| Crystal | System | Theory | Remark | Result |
|---|---|---|---|---|
| amorphous SiO2 with 4.1 OH per nm² | etch step (*O)3Si(OH) + HF(g) + HF(g) → (*O)2SiF(OH) + *OH + HF(g) (HF breaking the Si-O back bond, with a second HF as the proton's relay), at a site where one Si atom starts bonded to O at 1.59, O at 1.61, O at 1.64, O at 1.65 Å, 1.45 nm² cell | r2SCAN+rVV10 | one patch of a glass that a learned potential made; one site of one small amorphous model; the saddle covers only part of the step; the surface is metastable, as it has a lower form | Bader charge of the reacting Si atom at the transition state 3.34 e; Bader charge of the reacting O atom at the transition state -1.60 e |
| bare (0001) surface of β-Si3N4 | etch step CH3F(g) → CH3 (on 1 N) + F (on 1 Si) (CH3F breaking its C-F bond), lateral cell size: 1.50 nm² | r2SCAN+rVV10 | the surface is metastable, as it has a lower form; charges from the smooth valence density | Bader charge of the reacting Si atom at the transition state 3.12 e; Bader charge of the reacting N atom at the transition state -2.08 e; Bader charge of the reacting C atom at the transition state -0.01 e; Bader charge of the reacting F atom at the transition state -0.79 e |